Calculated properties

H8 Np1 Y3 [#221] by PBEsol (remark: not the ground state) → NpH2–YH2 mixing energy (Fm-3m endmembers as reference) 2.380 meV per atom, ν (Hill average) 0.263, longitudinal wave speed cL in a polycrystal 4.968 km/s, polycrystalline transverse sound velocity 2.818 km/s, elastic-constant Debye temperature TD 413.9 K